First-principles data

1. akimotoite (magnesium metasilicate) [No. 148], +3% biaxial strain parallel to (0001), zero out-of-plane strain: r²SCAN mean distance to the nearest neighbour 1.847 Å, shortest distance from Mg to its first shell of neighbours 2.036 Å, longest distance from Mg to its first shell of neighbours 2.213 Å
2. cobalt monoaluminide [No. 221], constrained to the RhAl lattice: GGA-PBE mean distance to the nearest neighbour 2.599 Å, mean distance from the Co site to its 8 nearest neighbours 2.599 Å
3. manganese zinc nitride Mn$_3$ZnN [No. 221]: GGA-PBE (remark: not the ground state) mean distance to the nearest neighbour 2.048 Å, lattice constant a 3.783 Å, mean distance from the Mn site to its 2 nearest neighbours 1.891 Å; vs expt.: a = 3.902 Å (Mn4N type, 293 K)
4. cinnabar-phase cadmium(II) telluride, +3% biaxial strain parallel to (10-10), zero out-of-plane strain: GGA-PBE mean distance to the nearest neighbour 2.937 Å, shortest distance from Te to its first shell of neighbours 2.936 Å, longest distance from Te to its first shell of neighbours 2.958 Å
5. PbGeSiN$_4$ [No. 6], constrained to the SnGeSiN$_4$ lattice: GGA-PBEsol mean distance to the nearest neighbour 1.867 Å, mean distance from the Pb site to its 4 nearest neighbours 2.122 Å
6. indium scandium aluminum oxide InSc$_2$AlO$_6$ [No. 146], +1.5% biaxial strain parallel to (0001), zero out-of-plane strain: DFT-LDA mean distance to the nearest neighbour 1.979 Å, shortest distance from Sc to its first shell of neighbours 2.035 Å, longest distance from Sc to its first shell of neighbours 2.196 Å
7. gallium aluminum oxide Ga$_3$AlO$_6$ [No. 8], -3.6% strain along the [010] axis, no transverse cell relaxation: GGA-PBE mean distance to the nearest neighbour 1.837 Å, shortest distance from Al to its first shell of neighbours 1.775 Å, longest distance from Al to its first shell of neighbours 1.812 Å
8. Si$_{11}$C [No. 8], strained +3% in shear between [010] and [001]: r²SCAN mean distance to the nearest neighbour 2.202 Å, shortest distance from Si to its first shell of neighbours 1.976 Å, longest distance from Si to its first shell of neighbours 2.443 Å
9. TiMoS$_2$Te$_2$ [No. 187], +1.5% biaxial strain parallel to (0001), zero out-of-plane strain: rev-vdW-DF2 mean distance to the nearest neighbour 2.612 Å, shortest distance from Te to its first shell of neighbours 2.767 Å, longest distance from Te to its first shell of neighbours 2.767 Å
10. Re-Mn-Al-Pb compound ReMnAl$_2$Pb$_2$ [No. 115], constrained to the ReMnAl$_2$Sn$_2$ lattice: GGA-PBEsol mean distance to the nearest neighbour 2.604 Å, mean distance from the Pb site to its 10 nearest neighbours 2.954 Å
11. Ti-Nb-Cu compound TiNbCu$_4$ [No. 216], +3% biaxial strain parallel to (001), zero out-of-plane strain: DFT-LDA mean distance to the nearest neighbour 2.551 Å, shortest distance from Ti to its first shell of neighbours 2.811 Å, longest distance from Ti to its first shell of neighbours 2.981 Å
12. Cr-Fe-Pt-Pd compound CrFePtPd [No. 25], strained +3.38% in shear between [001] and [010]: GGA-PBEsol mean distance to the nearest neighbour 2.622 Å, shortest distance from Fe to its first shell of neighbours 2.620 Å, longest distance from Fe to its first shell of neighbours 2.698 Å
13. Pb2TeS [R-3m], +2% uniaxial strain along [11-20], other dimensions held: GGA-PBEsol mean distance to the nearest neighbour 3.024 Å, shortest distance from Pb to its first shell of neighbours 2.967 Å, longest distance from Pb to its first shell of neighbours 3.215 Å
14. Ti$_2$STe$_2$Se, nanosheet, both in-plane lattice constants changed by +0.5%: DFT-LDA mean distance to the nearest neighbour 2.530 Å, height between the outermost atoms 3.675 Å, shortest distance from Ti to its first shell of neighbours 2.388 Å, longest distance from Ti to its first shell of neighbours 2.745 Å
15. TiPtPd2Si4 [Pm], on the lattice of TiPtNi2Si4: GGA-PBEsol mean distance to the nearest neighbour 2.374 Å, mean distance from the Pd site to its 6 nearest neighbours 2.397 Å
16. tungsten molybdenum oxide WMoO$_6$ [No. 25], +2% biaxial strain parallel to (010), zero out-of-plane strain: GGA-PBEsol mean distance to the nearest neighbour 1.827 Å, shortest distance from Mo to its first shell of neighbours 1.716 Å, longest distance from Mo to its first shell of neighbours 1.935 Å
17. Ag-Cd compound Ag$_3$Cd [No. 194], +2% strain along the [11-20] axis, no transverse cell relaxation: GGA-PBEsol mean distance to the nearest neighbour 2.897 Å, shortest distance from Cd to its first shell of neighbours 2.915 Å, longest distance from Cd to its first shell of neighbours 2.959 Å
18. tungsten vanadium tin sulfide WVSn$_2$S$_8$ [No. 12], +1.5% strain along the [010] axis, no transverse cell relaxation: GGA-PBEsol mean distance to the nearest neighbour 2.396 Å, shortest distance from Sn to its first shell of neighbours 2.605 Å, longest distance from Sn to its first shell of neighbours 2.650 Å
19. Co-Ag-Al compound CoAgAl$_2$ [No. 99], constrained to the CoCuAl$_2$ lattice: GGA-PBEsol mean distance to the nearest neighbour 2.422 Å, mean distance from the Ag site to its 14 nearest neighbours 2.751 Å
20. SnMgGe$_2$N$_4$ [No. 8], +2.4% biaxial strain parallel to (001), zero out-of-plane strain: GGA-PBEsol mean distance to the nearest neighbour 1.925 Å, shortest distance from N to its first shell of neighbours 1.823 Å, longest distance from N to its first shell of neighbours 2.072 Å
21. GeSi7 [P-43m], -2.25% biaxial strain in the (001) plane, other dimensions held: GGA-PBEsol mean distance to the nearest neighbour 2.324 Å, shortest distance from Ge to its first shell of neighbours 2.352 Å, longest distance from Ge to its first shell of neighbours 2.352 Å
22. manganous bromide [No. 12], strained +4.5% in shear between [010] and [001]: rev-vdW-DF2 mean distance to the nearest neighbour 2.665 Å, shortest distance from Mn to its first shell of neighbours 2.664 Å, longest distance from Mn to its first shell of neighbours 2.685 Å
23. SnSi$_5$C$_6$ [No. 156], +4.5% strain along the [0001] axis, no transverse cell relaxation: GGA-PBEsol mean distance to the nearest neighbour 1.943 Å, shortest distance from Si to its first shell of neighbours 1.897 Å, longest distance from Si to its first shell of neighbours 1.959 Å
24. Co-Cu compound Co$_4$Cu [No. 8], -3% strain along the [100] axis, no transverse cell relaxation: GGA-PBEsol mean distance to the nearest neighbour 2.387 Å, shortest distance from Cu to its first shell of neighbours 2.392 Å, longest distance from Cu to its first shell of neighbours 2.474 Å
25. Cu2FeSnS4 [Fmm2], +3% biaxial strain in the (001) plane, other dimensions held: GGA-PBE mean distance to the nearest neighbour 2.368 Å, shortest distance from Fe to its first shell of neighbours 2.334 Å, longest distance from Fe to its first shell of neighbours 2.334 Å
26. L10 PtZn, +1% biaxial strain parallel to (001), zero out-of-plane strain: GGA-PBE mean distance to the nearest neighbour 2.704 Å, shortest distance from Pt to its first shell of neighbours 2.704 Å, longest distance from Pt to its first shell of neighbours 2.907 Å
27. Cd2ZnSeTe2 [Imm2], +4.5% shear strain between [010] and [001]: DFT-LDA mean distance to the nearest neighbour 2.609 Å, shortest distance from Cd to its first shell of neighbours 2.622 Å, longest distance from Cd to its first shell of neighbours 2.762 Å
28. LiTiV2O6 [Cm], -2.4% biaxial strain in the (100) plane, other dimensions held: GGA-PBEsol mean distance to the nearest neighbour 1.922 Å, shortest distance from Ti to its first shell of neighbours 1.865 Å, longest distance from Ti to its first shell of neighbours 2.071 Å
29. stannous telluride, nanosheet, +1.5% in-plane uniaxial strain perpendicular to the shortest lattice vector, other dimensions fixed: GGA-PBEsol mean distance to the nearest neighbour 2.881 Å, height between the outermost atoms 3.118 Å, shortest distance from Sn to its first shell of neighbours 2.881 Å, longest distance from Sn to its first shell of neighbours 3.198 Å
30. Ru-Co-Au compound Ru$_2$Co$_3$Au$_3$ [No. 99], +2% strain along the [100] axis, no transverse cell relaxation: GGA-PBEsol mean distance to the nearest neighbour 2.563 Å, shortest distance from Co to its first shell of neighbours 2.457 Å, longest distance from Co to its first shell of neighbours 2.807 Å
31. hafnium titanium nitride HfTi$_3$N$_2$ [No. 31], +2.4% biaxial strain parallel to (001), zero out-of-plane strain: r²SCAN mean distance to the nearest neighbour 2.135 Å, shortest distance from Ti to its first shell of neighbours 2.103 Å, longest distance from Ti to its first shell of neighbours 2.147 Å
32. Sr-Hf-Cu compound SrHfCu$_{10}$ [No. 191], +1.5% biaxial strain parallel to (10-10), zero out-of-plane strain: GGA-PBEsol mean distance to the nearest neighbour 2.535 Å, shortest distance from Hf to its first shell of neighbours 2.849 Å, longest distance from Hf to its first shell of neighbours 3.205 Å